DFT results

Formula  Space group  Method  Second-order elastic constant C44 [GPa]  ν_VRH
Co₃Ni₄Cu₃  P3m1  EAM (force field)  51.14  0.308